| Crystal | Symmetry | Case | Functional | Surface energy σ [J m-2] |
|---|---|---|---|---|
| Hf2Zr5B4N4 | R-3m | (10-17) surface | r2SCAN | 2.25 |
| Ca$_{24}$Sn$_3$XeO$_{32}$ | P4/mmm | (001) surface plane | r2SCAN | 0.56 |